DFT results

When AlTiW2 (space group P4/mmm, No. 123) is calculated with r²SCAN, the lowest optical phonon frequency at Γ (imaginary shown as negative) is 131.5 cm^-1, the basal-plane ρ_e-ph at 300 K is 33.33 μΩ cm, the 300 K lattice-scattering resistivity along c is 8.935 μΩ cm, the electron-phonon coupling parameter is 0.390 and the electronic mean free path ℓ at 300 K is 5.981 nm.

We ran PBEsol on rock-salt BaTe (space group Fm-3m, No. 225) (-0.75% [001] uniaxial strain) (remark: without LO-TO splitting) and found that its highest-frequency Γ mode without LO–TO splitting is 101 cm^-1.

We ran AM05 on antifluorite Li2S (space group Fm-3m, No. 225) (biaxially strained by +1.2% in the (111) plane) and found that its electron effective mass m* is 0.40 m₀.

We ran PET-OMat-S (machine-learned potential) on AlB3P4 (space group P-43m, No. 215) and found that its enthalpy of mixing ΔH_mix from the F-43m end members BP and AlP is 255.9 meV/atom.